Calculated properties

We ran PET-OMAD-S+D3(BJ) (machine-learned potential) on ordered Cd₀.₂₅Hg₀.₇₅S (R3m) (uniaxially strained by +1.6% along [11̄00]) and found that its strain-induced change in total energy is 0.802 meV per atom and its tension-positive uniaxial stress is 0.655 GPa.
We ran MACE-MPA-0 (machine-learned potential) on GaAl₂P₃ (P3m1) (uniaxially strained by -1.6% along [0001]) and found that its strain-induced change in total energy is 2.413 meV per atom and its tension-positive uniaxial stress is -2.308 GPa.